Task: estimate the PET-MAD-S 1.6 (machine-learned potential) result for monoclinic In$_{4}$Al$_{3}$P$_{6}$Bi in Cm, #8.
Answer: K$_{0}$ 65 GPa

Q: What does SevenNet-0 (machine-learned potential) give for trigonal Co$_{2}$Zn$_{2}$Ge in P-3m1, #164?
A: The K$_{0}$ is 110 GPa.

Q: What does PBEsol give for monoclinic Cu$_{2}$TiSe$_{3}$ in C2/m, #12?
A: The K$_{0}$ is 59 GPa.

Task: estimate the PET-MAD-S 1.6 (machine-learned potential) result for cubic Cs$_{2}$SrCdBr$_{6}$ in Fm-3m, #225.
Answer: K$_{0}$ 22 GPa

Task: estimate the rVV10 result for trigonal Hf$_{2}$ZrSeTe$_{5}$ in P3m1, #156.
Answer: K$_{0}$ 30 GPa

Task: estimate the MACE-MPA-0 (machine-learned potential) result for V2MoRh in P4/mmm.
Answer: K$_{0}$ 224 GPa

Q: What does PET-OMat-S (machine-learned potential) give for orthorhombic Cd$_{4}$ZnSe$_{2}$Te$_{3}$ in Imm2, #44?
A: The K$_{0}$ is 40 GPa.

Q: What does PBEsol give for Sn2PbSi in R3m?
A: The K$_{0}$ is 45 GPa.